First-principles data

Na2LaYF8 (space group I-4m2) by r2SCAN → hole effective mass in the ab plane 4.5 m0, c-axis hole effective mass 2.7 m0
CrOBr (space group Pmmn) by r²SCAN+U+rVV10 → mh* along b 0.50 m0, c-axis hole effective mass 1.8 m0, m*h,a 3.6 m0
LiScTeSe (space group P3m1) by r²SCAN+rVV10 → hole effective mass in the ab plane 0.30 m0, c-axis hole effective mass 3.9 m0
Zn2MnN3 (space group Cmc21) by r2SCAN → c-axis hole effective mass 1.4 m0, mh* along b 2.2 m0, m*h,a 4.8 m0
UHI2 (space group R3m) by r²SCAN+rVV10 → hole effective mass in the ab plane 5.8 m0
CdBeO2 (space group Pna21) by r2SCAN → c-axis hole effective mass 0.95 m0, mh* along b 3.0 m0, m*h,a 6.1 m0
Tl4Y3BiS8 (space group R-3m) by r²SCAN+rVV10 → hole effective mass in the ab plane 0.59 m0, c-axis hole effective mass 0.24 m0
Hg2CdF6 (space group P42/mnm) by r2SCAN → hole effective mass in the ab plane 2.4 m0, c-axis hole effective mass 2.5 m0
C40H16Br2N8O2 (space group C2) by r²SCAN+rVV10 → c-axis hole effective mass 25 m0, mh* along b 33 m0
Cs2MnZrS4 (space group Fddd) by r²SCAN+rVV10 → m*h,a 1.3 m0, c-axis hole effective mass 23 m0
RbLa2Ti2NbO10 (space group P4mm) by r2SCAN → hole effective mass in the ab plane 2.6 m0, c-axis hole effective mass 28 m0
CsCuBrF2 (space group Cmcm) by r2SCAN → m*h,a 0.68 m0, c-axis hole effective mass 0.75 m0
Rb3HClF (space group P21/m) by r²SCAN+rVV10 → mh* along b 3.3 m0, m*h,a 9.6 m0
AgMoF6 (space group P-1) by r²SCAN+U → mh* at 12° from [1−11] 1.7 m0, mh* at 21° from [11−1] 3.1 m0, mh* at 7° from [1−1−1] 14 m0
HgGeI2 (space group R3m) by r²SCAN+rVV10 → hole effective mass in the ab plane 1.6 m0, c-axis hole effective mass 0.43 m0
Na5InO4 (space group Pbca) by r2SCAN → c-axis hole effective mass 38 m0, m*h,a 39 m0, mh* along b 40 m0
Na2CoU2(C2O4)6·4H2O (space group P-1) by r²SCAN+U → valence-band hole effective mass at an angle of 3° to a 6.2 m0
Rb3ScSb2 (space group Ibam) by r²SCAN+rVV10 → c-axis hole effective mass 0.43 m0, m*h,a 0.94 m0, mh* along b 21 m0
tristrontium uranate (space group P21/c) by r2SCAN → valence-band hole effective mass at an angle of 8° to a 2.2 m0, mh* along b 2.3 m0, hole effective mass at 8° from the c* axis 6.5 m0
RbLuGeS3 (space group P21/m) by r²SCAN+rVV10 → mh* along b 0.42 m0, effective mass of holes in the [101] direction 1.5 m0
MgZn3O4 (space group Cm) by r2SCAN → mh* along b 1.4 m0, valence-band hole effective mass at an angle of 4° to c 2.0 m0, hole effective mass at 4 degrees from the direction perpendicular to the bc plane 4.6 m0
KBa3RuO6 (space group R-3c) by r2SCAN → hole effective mass in the ab plane 8.9 m0, c-axis hole effective mass 16 m0
KCoCdH6 (space group P312) by r2SCAN → hole effective mass in the ab plane 21 m0
Na3LiU2Te6 (space group C2/m) by r²SCAN+rVV10 → valence-band hole effective mass at an angle of 2° to a 3.4 m0, mh* along b 8.3 m0, hole effective mass at 2° from the c* axis 39 m0
Ba2Pa(SH)S4 (space group Cmc21) by r²SCAN+rVV10 → m*h,a 1.2 m0, c-axis hole effective mass 3.3 m0, mh* along b 7.5 m0
YbSnI4 (space group P2/m) by r²SCAN+rVV10 → mh* along b 18 m0
Ni2Si(P2O7)2 (space group C2/c) by r²SCAN+U → mh* along b 4.2 m0, m*h,a 10 m0
UVSe3 (space group Pnma) by r2SCAN → c-axis hole effective mass 2.0 m0, m*h,a 2.0 m0, mh* along b 2.2 m0
LiCdScBr6 (space group P-31c) by r²SCAN+rVV10 → hole effective mass in the ab plane 6.7 m0, c-axis hole effective mass 1.0 m0
Sc2AlF9 (space group P-3m1) by r2SCAN → hole effective mass in the ab plane 3.8 m0, c-axis hole effective mass 4.0 m0
bismuthyl fluoride (space group Pnma) by r²SCAN+rVV10 → mh* along b 2.8 m0, c-axis hole effective mass 3.3 m0, m*h,a 3.6 m0
RbSrNbSe4 (space group P21/m) by r²SCAN+rVV10 → mh* along b 0.46 m0, valence-band hole effective mass at an angle of 18° to a 2.2 m0, hole effective mass at 18° from the c* axis 9.2 m0